Calculated properties

bare Ir(111), Cl atom (in Cl3Mo; bonded to Mo, and to Ir of the surface; one of 2 alike) of the adsorbed product of the step MoCl4* → MoCl3* + Cl* (earlier: MoCl5 dissociates at its bond to Cl), coverage 0.98 per nm² by RPBE ΔSCF on r2SCAN+rVV10 geometries (remark: not checked against measurements; the product may have lower forms) -> Cl 2p3/2 binding energy shift relative to Cl bonded to H in gas-phase HCl (work function of the adsorbate-free surface added) -3.57 eV
(101) face of alpha-cristobalite (SiO2) bearing 4.9 OCH3 groups per square nanometer, Cl atom (in BCl2; bonded to B; one of 2 alike) of reacted BCl3 (split into BCl2 (on O) and CH3Cl (with CH3 from the slab, with no bond to the surface)), surface concentration Γ = 0.61 nm⁻² by PBEsol ΔSCF on r2SCAN+rVV10 geometries (remark: not checked against measurements; other products may be lower) -> Cl 2p3/2 binding energy minus that of Cl bonded to B in gaseous BCl3 -2.10 eV
GaN(10-10), with one F on each top Ga and one H on each top N, Cl atom (bonded to Ga of the surface; accepting an H bond from N) of reacted SiMe3Cl (split into C3H9FSi (with F from the slab, with no bond to the surface) and Cl (on Ga)), surface concentration Γ = 1.01 nm⁻² by PBEsol ΔSCF on r2SCAN+rVV10 geometries (remark: not checked against measurements; other products may be lower) -> Cl 2p3/2 XPS chemical shift from Cl bound to Si in gas-phase chlorotrimethylsilane (TMSCl) -0.35 eV
bare (0001)-oriented ruthenium surface, Cl atom (bonded to P) of intact adsorbed PCl3, surface concentration Γ = 0.99 nm⁻² by RPBE ΔSCF on r2SCAN+rVV10 geometries (remark: not checked against measurements; at best metastable, as a reacted form is lower) -> Cl 2p3/2 binding energy shift relative to Cl bonded to P in gas-phase PCl3 (work function of the adsorbate-free surface added) -2.39 eV
gaseous aluminium trichloride (AlCl3), Cl atom (bonded to Al; one of 3 alike), single molecule in vacuum by CCSD(T) with a fixed core hole on r2SCAN+rVV10 geometries (remark: its lab check passed, but lacked some of these elements) -> Cl 2p3/2 binding energy minus that of Cl bonded to H in gaseous HCl -0.90 eV
GaAs(110), with one OH on each top Ga and one H on each top As, Cl atom (in Cl5Si2; bonded to Si; one of 5 alike) of the adsorbed product of the step O-H* + Si2Cl6 → O-Si(SiCl3)Cl2* + HCl (SiCl3 = trichlorosilyl), coverage 0.74 per nm² by PBEsol ΔSCF on r2SCAN+rVV10 geometries (remark: not checked against measurements; the surface is metastable, as it has a lower form; the product may have lower forms) -> Cl 2p3/2 binding energy minus that of Cl bonded to Si in gaseous Si2Cl6 -1.21 eV
bare α-Al2O3(0001), Cl atom (in Cl5W; bonded to W, and to Al of the surface; Cl-W 2.87 Å, Cl-surface Al 2.23 Å) of reacted WCl6 (split into Cl5OW (with O from the slab, on Al) and Cl (on Al)), coverage 0.73 per nm² by r2SCAN ΔSCF on r2SCAN+rVV10 geometries (remark: not checked against measurements; other products may be lower) -> Cl 2p3/2 binding energy minus that of Cl bonded to W in gaseous WCl6 -1.84 eV, Cl 2p3/2 CLS in the initial-state approximation, relative to Cl bonded to W in isolated WCl6 molecules -1.71 eV, final-state contribution to the Cl 2p3/2 core-level shift relative to Cl bonded to W in gas-phase WCl6 -0.13 eV
OH-terminated anatase TiO2(001) (4.7 terminal OH nm⁻²), Cl atom (bonded to Si; one of 2 alike) of intact adsorbed SiCl4, surface concentration Γ = 0.78 nm⁻² by PBEsol ΔSCF on r2SCAN+rVV10 geometries (remark: not checked against measurements; the real surface's full reconstruction is left out) -> Cl 2p3/2 binding energy minus that of Cl bonded to Si in gaseous SiCl4 -1.70 eV
amorphous HfO2 surface at a coverage of 6.7 OH per nm², Cl atom (bonded to Ta) of intact adsorbed TaCl5, surface concentration Γ = 0.84 nm⁻² by PBEsol ΔSCF on r2SCAN+rVV10 geometries (remark: not checked against measurements; one small patch, and a learned potential made the glass; a bond of the surface opens) -> Cl 2p3/2 chemical shift referenced to gas-phase TaCl5, mean of 5 Cl bonded to Ta -2.29 eV
bare (110)-oriented tungsten surface, Cl atom (bonded to 3 W of the surface; one of 2 alike) of reacted SOCl2 (split into S (on W), O (on W) and 2 × Cl (on W)), surface concentration Γ = 0.88 nm⁻² by r2SCAN ΔSCF on r2SCAN+rVV10 geometries (remark: not checked against measurements; other products may be lower) -> Cl 2p3/2 binding energy shift relative to Cl bonded to S in gas-phase SOCl2 (work function of the adsorbate-free surface added) -1.92 eV, Cl 2p3/2 BE shift, initial-state part (adsorbate-free surface WF added, reference: Cl bonded to S in gas-phase SOCl2) 0.88 eV, Cl 2p3/2 BE shift due to final-state effects, referenced to Cl bound to S in SOCl2 vapor (WF of the adsorbate-free surface added to the BE) -2.80 eV
Si(100)-(2×1), with one H on each dimer atom, Cl atom (in Cl4HMo; bonded to Mo; 2.3 Å above the adsorbate-free surface's top heavy atom; one of 3 alike) of reacted MoOCl4 (split into Cl4Mo (on H) and O (on Si)), coverage 0.85 per nm² by HSE06 ΔSCF on r2SCAN+rVV10 geometries (remark: not checked against measurements; other products may be lower) -> Cl 2p3/2 binding energy minus that of Cl bonded to Mo in gaseous MoOCl4 -2.05 eV
bare monoclinic ZrO2(-111), Cl atom (in Cl3Ti; bonded to Ti) of the adsorbed product of the step TiCl3* → TiCl2* + Cl* (earlier: TiCl4 dissociates at its bond to Cl), coverage 0.75 per nm² by r2SCAN ΔSCF on r2SCAN+rVV10 geometries (remark: not checked against measurements; the product may have lower forms) -> Cl 2p3/2 binding energy minus that of Cl bonded to Ti in gaseous TiCl4 -2.25 eV, Cl 2p3/2 CLS in the initial-state approximation, relative to Cl bonded to Ti in isolated TiCl4 molecules -1.17 eV, final-state contribution to the Cl 2p3/2 core-level shift relative to Cl bonded to Ti in gas-phase TiCl4 -1.08 eV